DFT results

G0W0@r²SCAN gives orthorhombic CaSiO3 (space group P2_12_12_1) a theoretical electronic energy gap Eg in the G0W0 approximation of 8.07 eV.
G0W0@r²SCAN gives rhombohedral CdAlAsSe (space group R3m) a theoretical electronic energy gap Eg in the G0W0 approximation of 2.33 eV.
G0W0@r²SCAN gives thortveitite-type Sc2Ge2O7 (space group C2/m) a theoretical electronic energy gap Eg in the G0W0 approximation of 7.19 eV.
G0W0@r²SCAN gives ZnInAsSe (space group R3m) a theoretical electronic energy gap Eg in the G0W0 approximation of 1.15 eV.
In the lab, Al2Te3 (phase not stated) shows a band gap of 2.5 eV. G0W0@r²SCAN predicts that monoclinic Al2Te3 (space group Cc) has a theoretical electronic energy gap Eg in the G0W0 approximation of 2.63 eV.
G0W0@r²SCAN gives monoclinic Zn2BeTe3 (space group Cc) (against: water) a theoretical electronic energy gap Eg in the G0W0 approximation of 3.20 eV.
G0W0@r²SCAN predicts that tetragonal Sr2CaTi3O9 (space group P4/mmm) has a theoretical electronic energy gap Eg in the G0W0 approximation of 3.73 eV.
G0W0@r²SCAN predicts that monoclinic MgBe2Te3 (space group Cc) has a theoretical electronic energy gap Eg in the G0W0 approximation of 3.34 eV.